formula; symmetry; theory; result
triclinic CaSn2F6; P-1; r²SCAN+rVV10; "self-trapped hole (STH) level above Ev 2.28 eV; self-trapped hole (STH) binding energy 0.874 eV"
monoclinic NdTa3O9; P21/m; DFT-r2SCAN; "modulus of rigidity 93 GPa; Young's modulus (Y) 230 GPa"